Calculated properties

tetragonal P42/nmc HfO2 with Sr and Ta substituting 6.25% and 12.5% of the cations, respectively, stress-free, one quasi-random Hf26Ta4Sr2O64 cell by r2SCAN+rVV10 (remark: the tetragonal cell is distorted, and is tetragonal only on average) -> ECN of Ta 6.1, average length of bonds to Ta 2.013 Å, ECN of Hf 6.8, average length of bonds to Hf 2.139 Å, ECN of Sr 7.8, average length of bonds to Sr 2.440 Å